Computed values

| Formula | System | Theory | Remark | ¹⁷O C_Q [MHz] |
|---|---|---|---|---|
| amorphous mixed oxide of indium, gallium and zinc in the atomic proportions 10:1:1 | O atom (bonded to 3 In; 3.44 Å from the defect) at interstitial H (charge +1; as a hydroxyl; nearest metals Ga at 2.4 Å, In at 2.6 Å, In at 2.9 Å, In at 3.1 Å and In at 3.3 Å) | HSE06 on r²SCAN geometries | such values missed their lab check; a learned potential made the glass; includes a lasting rearrangement of the glass | 5.69 |
| a-In-Ga-O (cation ratio In:Ga = 1:5) | O atom (bonded to 1 In and 2 Ga; 2.56 Å from the defect) at an O vacancy (charge +2; the missing O was bonded to 4 Ga; nearest metals Ga at 2.2 Å, Ga at 2.2 Å, Ga at 2.5 Å, Ga at 2.7 Å and Ga at 3.5 Å) | HSE06 on r²SCAN geometries | such values missed their lab check; a learned potential made the glass | -4.43 |